| formula | symmetry | case | method | result |
|---|---|---|---|---|
| Pb₂SeTe | P-1, #2 | (0 0 1) face, 21.8 Å film | PBEsol | conduction band minimum below the vacuum level 3.66 eV |
| NbSiC2 | P3m1 | - | AM05 | electronic DOS in a window of about ±0.4 eV centered on the Fermi energy 0.420 states/eV per atom |